{"compound": "H2 on Si-terminated HfSi(210) (b < c < a setting)", "method": "rev-vdW-DF2", "remark": "this method missed its lab check on binding energies", "Gibbs free energy change on adsorption (harmonic) at 200 °C and 10 Pa [eV]": 0.59, "Gibbs free energy change on adsorption (harmonic) at 300 °C and 10 Pa [eV]": 0.78, "Gibbs free energy change on adsorption (harmonic) at 400 °C and 10 Pa [eV]": 0.97}
{"compound": "Co/Si-terminated CoSi2(110) with adsorbed NO", "method": "rev-vdW-DF2", "remark": "this method missed its lab check on binding energies", "Gibbs free energy change on adsorption (harmonic) at 200 °C and 10 Pa [eV]": -0.98, "Gibbs free energy change on adsorption (harmonic) at 300 °C and 10 Pa [eV]": -0.74, "Gibbs free energy change on adsorption (harmonic) at 400 °C and 10 Pa [eV]": -0.51}
{"compound": "Co/Si-terminated CoSi(100) with adsorbed C2H2", "method": "optB88-vdW//rev-vdW-DF2", "remark": "the same calculation in rev-vdW-DF2 missed its lab check on binding energies", "Gibbs free energy change on adsorption (harmonic) at 200 °C and 10 Pa [eV]": -0.64, "Gibbs free energy change on adsorption (harmonic) at 300 °C and 10 Pa [eV]": -0.38, "Gibbs free energy change on adsorption (harmonic) at 400 °C and 10 Pa [eV]": -0.12}
{"compound": "Al(CH3CH(CH2)CH3)2(N(CH3)2) adsorbed on Al-terminated Al3Ta(110)", "method": "r2SCAN+rVV10//rev-vdW-DF2", "remark": "the same calculation in rev-vdW-DF2 missed its lab check on binding energies", "Gibbs free energy change on adsorption (harmonic) at 200 °C and 10 Pa [eV]": -0.70, "Gibbs free energy change on adsorption (harmonic) at 300 °C and 10 Pa [eV]": -0.38, "Gibbs free energy change on adsorption (harmonic) at 400 °C and 10 Pa [eV]": -0.06}
{"compound": "Si3H8 on Si-terminated TiSi(210) (b < c < a setting)", "method": "optB88-vdW//rev-vdW-DF2", "remark": "the same calculation in rev-vdW-DF2 missed its lab check on binding energies; an adsorbate has partly split", "Gibbs free energy change on adsorption (harmonic) at 200 °C and 10 Pa [eV]": -0.70, "Gibbs free energy change on adsorption (harmonic) at 300 °C and 10 Pa [eV]": -0.39, "Gibbs free energy change on adsorption (harmonic) at 400 °C and 10 Pa [eV]": -0.07}
{"compound": "CH3CH(CH3)CHC(CH3)CH3 adsorbed on the Ru (0001) facet", "method": "r2SCAN+rVV10//rev-vdW-DF2", "remark": "the same calculation in rev-vdW-DF2 missed its lab check on binding energies", "Gibbs free energy change on adsorption (harmonic) at 200 °C and 10 Pa [eV]": -0.35, "Gibbs free energy change on adsorption (harmonic) at 300 °C and 10 Pa [eV]": -0.04, "Gibbs free energy change on adsorption (harmonic) at 400 °C and 10 Pa [eV]": 0.26}
{"compound": "TiI4 on Al-terminated gamma-TiAl(110)", "method": "r2SCAN+rVV10//rev-vdW-DF2", "remark": "the same calculation in rev-vdW-DF2 missed its lab check on binding energies; the energy of spin polarization is rev-vdW-DF2's; an adsorbed state has a lower form, perhaps behind a barrier; the slab's lower magnetic state isn't used", "Gibbs free energy change on adsorption (harmonic) at 200 °C and 10 Pa [eV]": 0.36, "Gibbs free energy change on adsorption (harmonic) at 300 °C and 10 Pa [eV]": 0.62, "Gibbs free energy change on adsorption (harmonic) at 400 °C and 10 Pa [eV]": 0.87}
{"compound": "Al(C2H5)Cl2 adsorbed on Al/Ni-terminated NiAl(110)", "method": "optB88-vdW//rev-vdW-DF2", "remark": "the same calculation in rev-vdW-DF2 missed its lab check on binding energies", "Gibbs free energy change on adsorption (harmonic) at 200 °C and 10 Pa [eV]": -0.36, "Gibbs free energy change on adsorption (harmonic) at 300 °C and 10 Pa [eV]": -0.10, "Gibbs free energy change on adsorption (harmonic) at 400 °C and 10 Pa [eV]": 0.17}
{"compound": "adsorbed C2H4 on the Si-terminated (011) facet of PtSi (axes chosen so that b < a < c)", "method": "RPBE//rev-vdW-DF2", "remark": "the same calculation in rev-vdW-DF2 missed its lab check on binding energies", "Gibbs free energy change on adsorption (harmonic) at 200 °C and 10 Pa [eV]": -0.03, "Gibbs free energy change on adsorption (harmonic) at 300 °C and 10 Pa [eV]": 0.23, "Gibbs free energy change on adsorption (harmonic) at 400 °C and 10 Pa [eV]": 0.48}
{"compound": "SiH3Br on Si-terminated Mo3Si(110)", "method": "rev-vdW-DF2", "remark": "this method missed its lab check on binding energies; some starts fell apart, so it may be short-lived", "Gibbs free energy change on adsorption (harmonic) at 200 °C and 10 Pa [eV]": -0.37, "Gibbs free energy change on adsorption (harmonic) at 300 °C and 10 Pa [eV]": -0.11, "Gibbs free energy change on adsorption (harmonic) at 400 °C and 10 Pa [eV]": 0.14}
{"compound": "Si(CH3)3(N(C(CH3)(NCH(CH3)2))(CH(CH3)2)) adsorbed on Cu(111)", "method": "rev-vdW-DF2", "remark": "this method missed its lab check on binding energies", "Gibbs free energy change on adsorption (harmonic) at 200 °C and 10 Pa [eV]": 0.51, "Gibbs free energy change on adsorption (harmonic) at 300 °C and 10 Pa [eV]": 0.79, "Gibbs free energy change on adsorption (harmonic) at 400 °C and 10 Pa [eV]": 1.07}
{"compound": "Hdmap adsorbed on Ni(111)", "system": "Hdmap: 1-dimethylamino-2-propanol", "method": "r2SCAN+rVV10//rev-vdW-DF2", "remark": "the same calculation in rev-vdW-DF2 missed its lab check on binding energies", "Gibbs free energy change on adsorption (harmonic) at 200 °C and 10 Pa [eV]": 0.02, "Gibbs free energy change on adsorption (harmonic) at 300 °C and 10 Pa [eV]": 0.30, "Gibbs free energy change on adsorption (harmonic) at 400 °C and 10 Pa [eV]": 0.57}
{"compound": "AlHCl2 on Al-terminated Al3Ti(110)", "method": "r2SCAN+rVV10//rev-vdW-DF2", "remark": "the same calculation in rev-vdW-DF2 missed its lab check on binding energies", "Gibbs free energy change on adsorption (harmonic) at 200 °C and 10 Pa [eV]": -0.82, "Gibbs free energy change on adsorption (harmonic) at 300 °C and 10 Pa [eV]": -0.56, "Gibbs free energy change on adsorption (harmonic) at 400 °C and 10 Pa [eV]": -0.30}
{"compound": "AlCl adsorbed on Al-terminated RuAl(100)", "method": "rev-vdW-DF2", "remark": "this method missed its lab check on binding energies", "Gibbs free energy change on adsorption (harmonic) at 200 °C and 10 Pa [eV]": -0.30, "Gibbs free energy change on adsorption (harmonic) at 300 °C and 10 Pa [eV]": -0.06, "Gibbs free energy change on adsorption (harmonic) at 400 °C and 10 Pa [eV]": 0.16}
{"compound": "Si3H8 adsorbed on Sc/Si-terminated ScSi(010) (axes c < a < b)", "method": "r2SCAN+rVV10//rev-vdW-DF2", "remark": "the same calculation in rev-vdW-DF2 missed its lab check on binding energies; some starts fell apart, so it may be short-lived", "Gibbs free energy change on adsorption (harmonic) at 200 °C and 10 Pa [eV]": -0.92, "Gibbs free energy change on adsorption (harmonic) at 300 °C and 10 Pa [eV]": -0.60, "Gibbs free energy change on adsorption (harmonic) at 400 °C and 10 Pa [eV]": -0.28}
{"compound": "PhEt adsorbed on Mo(111)", "system": "PhEt: ethylbenzene", "method": "rev-vdW-DF2", "remark": "this method missed its lab check on binding energies", "Gibbs free energy change on adsorption (harmonic) at 200 °C and 10 Pa [eV]": -0.74, "Gibbs free energy change on adsorption (harmonic) at 300 °C and 10 Pa [eV]": -0.45, "Gibbs free energy change on adsorption (harmonic) at 400 °C and 10 Pa [eV]": -0.16}
{"compound": "CF4 adsorbed on Ir(111)", "method": "r2SCAN+rVV10//rev-vdW-DF2", "remark": "the same calculation in rev-vdW-DF2 missed its lab check on binding energies", "Gibbs free energy change on adsorption (harmonic) at 200 °C and 10 Pa [eV]": 0.79, "Gibbs free energy change on adsorption (harmonic) at 300 °C and 10 Pa [eV]": 1.00, "Gibbs free energy change on adsorption (harmonic) at 400 °C and 10 Pa [eV]": 1.20}
{"compound": "C2H4 adsorbed on the Pt (111) facet", "method": "rev-vdW-DF2", "remark": "this method missed its lab check on binding energies", "Gibbs free energy change on adsorption (harmonic) at 200 °C and 10 Pa [eV]": -0.23, "Gibbs free energy change on adsorption (harmonic) at 300 °C and 10 Pa [eV]": 0.02, "Gibbs free energy change on adsorption (harmonic) at 400 °C and 10 Pa [eV]": 0.27}
{"compound": "1,3-cyclohexadiene on the W(110) surface", "system": "chd: 1,3-cyclohexadiene", "method": "rev-vdW-DF2", "remark": "this method missed its lab check on binding energies", "Gibbs free energy change on adsorption (harmonic) at 200 °C and 10 Pa [eV]": -1.42, "Gibbs free energy change on adsorption (harmonic) at 300 °C and 10 Pa [eV]": -1.13, "Gibbs free energy change on adsorption (harmonic) at 400 °C and 10 Pa [eV]": -0.84}
{"compound": "N(CH3)3 on δ-Ni2Si(100), Ni-terminated, in the b < a < c axis setting", "method": "optB88-vdW//rev-vdW-DF2", "remark": "the same calculation in rev-vdW-DF2 missed its lab check on binding energies", "Gibbs free energy change on adsorption (harmonic) at 200 °C and 10 Pa [eV]": -0.28, "Gibbs free energy change on adsorption (harmonic) at 300 °C and 10 Pa [eV]": -0.03, "Gibbs free energy change on adsorption (harmonic) at 400 °C and 10 Pa [eV]": 0.22}
{"compound": "Al/Ir-terminated IrAl(110) with adsorbed HN(CH3)2", "method": "optB88-vdW//rev-vdW-DF2", "remark": "the same calculation in rev-vdW-DF2 missed its lab check on binding energies", "Gibbs free energy change on adsorption (harmonic) at 200 °C and 10 Pa [eV]": 0.03, "Gibbs free energy change on adsorption (harmonic) at 300 °C and 10 Pa [eV]": 0.28, "Gibbs free energy change on adsorption (harmonic) at 400 °C and 10 Pa [eV]": 0.52}
{"compound": "Si2Cl6 adsorbed on Ni/Si-terminated NiSi(111)", "method": "rev-vdW-DF2", "remark": "this method missed its lab check on binding energies", "Gibbs free energy change on adsorption (harmonic) at 200 °C and 10 Pa [eV]": 0.77, "Gibbs free energy change on adsorption (harmonic) at 300 °C and 10 Pa [eV]": 1.02, "Gibbs free energy change on adsorption (harmonic) at 400 °C and 10 Pa [eV]": 1.28}
{"compound": "CH3CH2CH2CH3 adsorbed on the Rh (111) facet", "method": "rev-vdW-DF2", "remark": "this method missed its lab check on binding energies", "Gibbs free energy change on adsorption (harmonic) at 200 °C and 10 Pa [eV]": 0.54, "Gibbs free energy change on adsorption (harmonic) at 300 °C and 10 Pa [eV]": 0.77, "Gibbs free energy change on adsorption (harmonic) at 400 °C and 10 Pa [eV]": 1.00}
{"compound": "Al/Sc-terminated Al3Sc(111) with adsorbed AlH2(CH3)", "method": "r2SCAN+rVV10//rev-vdW-DF2", "remark": "the same calculation in rev-vdW-DF2 missed its lab check on binding energies; some starts fell apart, so it may be short-lived", "Gibbs free energy change on adsorption (harmonic) at 200 °C and 10 Pa [eV]": -0.92, "Gibbs free energy change on adsorption (harmonic) at 300 °C and 10 Pa [eV]": -0.66, "Gibbs free energy change on adsorption (harmonic) at 400 °C and 10 Pa [eV]": -0.41}
{"compound": "CH3NC(CH3)NCH2 adsorbed on Co(0001)", "method": "optB88-vdW//rev-vdW-DF2", "remark": "the same calculation in rev-vdW-DF2 missed its lab check on binding energies", "Gibbs free energy change on adsorption (harmonic) at 200 °C and 10 Pa [eV]": -1.06, "Gibbs free energy change on adsorption (harmonic) at 300 °C and 10 Pa [eV]": -0.77, "Gibbs free energy change on adsorption (harmonic) at 400 °C and 10 Pa [eV]": -0.48}
{"compound": "C2H6 adsorbed on Si-terminated ZrSi2(021) (axes c < a < b)", "method": "rev-vdW-DF2", "remark": "this method missed its lab check on binding energies", "Gibbs free energy change on adsorption (harmonic) at 200 °C and 10 Pa [eV]": 0.73, "Gibbs free energy change on adsorption (harmonic) at 300 °C and 10 Pa [eV]": 0.92, "Gibbs free energy change on adsorption (harmonic) at 400 °C and 10 Pa [eV]": 1.10}
{"compound": "Si/Ti-terminated Ti5Si3(0001) with adsorbed HF", "method": "r2SCAN+rVV10//rev-vdW-DF2", "remark": "the same calculation in rev-vdW-DF2 missed its lab check on binding energies; run without spin, with rev-vdW-DF2's change with spin added; the program warned about an electronic state", "Gibbs free energy change on adsorption (harmonic) at 200 °C and 10 Pa [eV]": 0.37, "Gibbs free energy change on adsorption (harmonic) at 300 °C and 10 Pa [eV]": 0.58, "Gibbs free energy change on adsorption (harmonic) at 400 °C and 10 Pa [eV]": 0.79}
{"compound": "Al/Co-terminated CoAl(110) with adsorbed AlHF2", "method": "optB88-vdW//rev-vdW-DF2", "remark": "the same calculation in rev-vdW-DF2 missed its lab check on binding energies", "Gibbs free energy change on adsorption (harmonic) at 200 °C and 10 Pa [eV]": -1.32, "Gibbs free energy change on adsorption (harmonic) at 300 °C and 10 Pa [eV]": -1.07, "Gibbs free energy change on adsorption (harmonic) at 400 °C and 10 Pa [eV]": -0.81}
{"compound": "Al(hfac)Cl2 adsorbed on Al-terminated θ-CuAl2(001)", "system": "hfac: hexafluoroacetylacetonate", "method": "optB88-vdW//rev-vdW-DF2", "remark": "the same calculation in rev-vdW-DF2 missed its lab check on binding energies", "Gibbs free energy change on adsorption (harmonic) at 200 °C and 10 Pa [eV]": -1.40, "Gibbs free energy change on adsorption (harmonic) at 300 °C and 10 Pa [eV]": -1.09, "Gibbs free energy change on adsorption (harmonic) at 400 °C and 10 Pa [eV]": -0.79}
{"compound": "SiH3Br on Si-terminated NbSi2(10-12)", "method": "optB88-vdW//rev-vdW-DF2", "remark": "the same calculation in rev-vdW-DF2 missed its lab check on binding energies", "Gibbs free energy change on adsorption (harmonic) at 200 °C and 10 Pa [eV]": 0.38, "Gibbs free energy change on adsorption (harmonic) at 300 °C and 10 Pa [eV]": 0.64, "Gibbs free energy change on adsorption (harmonic) at 400 °C and 10 Pa [eV]": 0.89}
{"compound": "SiH2Cl2 adsorbed on the Si-terminated (112) surface of tetragonal WSi2", "method": "optB88-vdW//rev-vdW-DF2", "remark": "the same calculation in rev-vdW-DF2 missed its lab check on binding energies", "Gibbs free energy change on adsorption (harmonic) at 200 °C and 10 Pa [eV]": 0.70, "Gibbs free energy change on adsorption (harmonic) at 300 °C and 10 Pa [eV]": 0.93, "Gibbs free energy change on adsorption (harmonic) at 400 °C and 10 Pa [eV]": 1.15}
{"compound": "adsorbed SiF2I2 on silicon-terminated MoSi2(10-11) (hexagonal polymorph)", "method": "optB88-vdW//rev-vdW-DF2", "remark": "the same calculation in rev-vdW-DF2 missed its lab check on binding energies", "Gibbs free energy change on adsorption (harmonic) at 200 °C and 10 Pa [eV]": 0.66, "Gibbs free energy change on adsorption (harmonic) at 300 °C and 10 Pa [eV]": 0.92, "Gibbs free energy change on adsorption (harmonic) at 400 °C and 10 Pa [eV]": 1.17}